Simulation summary

Formula; Space group; Case; Method; Remark; Result
amorphous SiO2 surface with Si-CH3 species at an areal density of 4.1 nm⁻²; -; "surface C atom (bonded to 3 H and Si; 0.7 Å below the surface's top heavy atom; one of 6 alike)"; HSE06 ΔSCF on r2SCAN+rVV10 geometries; "its lab check passed, but had no case like this; one small patch, and a learned potential made the glass"; C 1s ionization potential (IP, relative to vacuum, aligned to one experimental line) 289.33 eV
bare TiN(100) surface; -; "reaction MoCl5 → MoCl4* + Cl* at a full inhibitor layer of pivalic acid (bound by tBuCOOH → C5H9O2* + ½ H2; 3.9 per nm²), 1.78 nm² supercell"; r2SCAN+rVV10; "not checked against measurements; an unconfirmed saddle; the adsorbed precursor is ionized, so this holds only at about one per cell; the reference layer relaxed to a lower form"; ΔE‡ (from the adsorbed state) 1.48 eV
2H-WS2; P63/mmc; Be on W's site, with the pure elements as reservoirs; rev-vdW-DF2 with HSE06 band edges; "a lower state may be missing; not checked against measurements"; "formation energy with the Fermi level at midgap 3.96 eV; favored charge state for the Fermi level at the gap center -1 e"
Ge-substituted Hf0.5Zr0.5O2 (monoclinic, P21/c) with a Ge cation fraction of 6.25%; -; coherent with the (001) plane of the polar phase at +1% biaxial strain, in its own most stable orientation, one SQS supercell (Hf15Zr15Ge2O64); PBEsol; not checked against measurements; calculated band gap (counting any defect levels) 3.5 eV
aqueous cleavage of the Si-O bond of Si(CH3)2(CH2OC(O)(C(CH3)(=CH2)))-OCH2CH3 by OH⁻; -; 3 additional explicit water molecules, 1 M etchant, associative mechanism; LC-ωPBE-D3(BJ)/SMD//B3LYP-D4; this method missed its lab check; "Gibbs free energy of the reactant complex relative to the separated reactants at 25 °C 35.1 kJ/mol; free energy of TS1 (Si–O formation with H transfer) relative to the isolated reactants at 25 °C 64.2 kJ/mol; Gibbs free energy of the intermediate (adduct) relative to the separated reactants at 25 °C 55.6 kJ/mol; Gibbs energy at 25 °C of the second transition state, where the silicon–oxygen bond breaks, referenced to infinitely separated reactants 66.7 kJ/mol; Gibbs free energy of the product complex relative to the separated reactants at 25 °C 3.0 kJ/mol"
gas-phase EI fragmentation CHClBr2 + e⁻ → [CHClBr]⁺ + Br + 2e⁻; -; -; CCSD(T)//ωB97X-D3(BJ); -; 0 K thermochemical limit for the reaction 10.67 eV
gaseous Rh(OAc)⁻; -; quartet, anion of: (acetato)rhodium; PBE0-D3(BJ)//ωB97X-D3(BJ); "the doublet is spin-contaminated, so the true gap may differ much; a ground state's spin is unsure"; E_elec(S = 1/2) − E_elec(S = 3/2) 0.12 eV
4H-SiC(11-20)/SiO2 interface structure; -; "C atom (bonded to 4 Si at 1.82 to 1.88 Å; 1.8 Å from the defect's centre; 2.3 Å into the 4H-SiC from the interface) at a Si dangling bond (backed by three C) (charge 0; spin moment 1 μB; 0.8 Å into the 4H-SiC from the interface) in a stack"; PBEsol ΔSCF on HSE06 geometries; "atoms' shifts narrowly missed their lab check; one small model of the interface"; "C 1s ΔBE, initial-state part (with defect minus without, same atom) 0.13 eV; final-state contribution to the C 1s core-level shift relative to the same atom without the defect -0.08 eV"
gas-phase reaction Al(N(CH3)2)Br2 → Al(N(CH3)2)Br + Br; -; -; optB88-vdW//PBE0-D3(BJ); not checked against measurements; Δ_rH(298 K) 401.5 kJ/mol
Mo (110), bare; -; reaction Hf(MeCp)2Me(OMe) → Hf(MeCp)2Me* + OMe* (Hf(MeCp)2Me(OMe) = methoxo(methyl)bis(methylcyclopentadienyl)hafnium), 1.12 nm² supercell; r2SCAN+rVV10; "not checked against measurements; other bonds change too"; reaction energy before product desorption, relative to the separated reactants, with the surface annealed -3.02 eV
gaseous BBr3(OMe2); -; name: tribromo(dimethyl ether)boron; binary-encounter-Bethe (BEB) theory on Hartree-Fock orbitals with an ωB97M-V threshold; not checked against measurements; "Maxwell-averaged electron ionisation rate coefficient ⟨σv⟩ at T_e = 2 eV 6.4e-16 m³/s; Maxwell-averaged electron ionisation rate coefficient ⟨σv⟩ at T_e = 3 eV 5.1e-15 m³/s; Maxwell-averaged electron ionisation rate coefficient ⟨σv⟩ at T_e = 5 eV 3.1e-14 m³/s; Maxwell-averaged electron ionisation rate coefficient ⟨σv⟩ at T_e = 10 eV 1.5e-13 m³/s"
monoclinic (P21/c) HfO2 with Sc on 12.5% of cation sites and F on 6.25% of anion sites; -; stress-free, Hf28Sc4O60F4 SQS supercell, one configuration; LDA; -; "mean strain-clamped static permittivity, electronic plus ionic 16.6; lowest principal static κ at fixed strain 14.1; middle eigenvalue of the static dielectric tensor at fixed strain 17.4; ε_max^S (static, largest principal value) 18.4"
4H-SiC; P63mc; P on Si's site next to interstitial O, 4H polytype, charge +1, C1 symmetry; r2SCAN; the defect has a further local mode, which wasn't calculated; "O–C bond length at the defect 1.396 Å; average distance between the defect P atom and 4 neighboring C atoms 1.801 Å; total spin magnetic moment 0 μB"
single C adatom on the Ag(111) surface; -; -; transition-state theory on RPBE with r2SCAN+rVV10's prefactor; the same calculation in r2SCAN+rVV10 missed its lab check on barriers; "rate constant k_hop(25 °C) per path, easiest direction 3.8e+10 s⁻¹; rate constant k_hop(100 °C) per path, easiest direction 1.1e+11 s⁻¹; rate constant k_hop(250 °C) per path, easiest direction 4e+11 s⁻¹"
amorphous In-Ga-Zn oxide (In:Ga:Zn = 1:3:2); -; "Ga atom (bonded to 4 O; 3.66 Å from the defect) at an O vacancy holding one H (charge -1; as H on metal; the missing O was bonded to 1 In, 1 Ga and 2 Zn; nearest metals Ga at 1.5 Å, Zn at 1.9 Å, Zn at 2.6 Å, In at 2.7 Å and Ga at 3.6 Å)"; r2SCAN; "not checked against measurements; a learned potential made the glass; it may ionize in a larger cell; metals trap two of the electrons, and in HSE06 such forms are almost never as stable as charge +1; without the cell's charged background, about 0.2 eV higher per unit of positive charge; with the core hole its sign may differ"; "initial-state contribution to the Ga 1s binding energy shift from the average over Ga atoms in the defect-free film -0.17 eV; initial-state ΔBE(Ga 1s) vs. the same atom without the defect -0.12 eV"
aqueous Ge–H oxidation of Ge, modeled by the cluster Ge(GeH3)3-H, with HO2⁻ as the oxidizing agent; -; oxidation in a single elementary step, 1 molar etchant, 3 more waters included explicitly; LC-ωPBE-D3(BJ)/SMD//B3LYP-D4; "this method missed its lab check; ωB97M-V's barriers for Ge and SiGe are far above those from measured etch rates"; "overall free-energy barrier ΔG‡ (25 °C, largest climb from the reactants or any earlier minimum) 151.0 kJ/mol; base-10 logarithm of the per-bond Eyring rate in s⁻¹ at 25 °C and an etchant concentration of 1 mol L⁻¹ -13.7"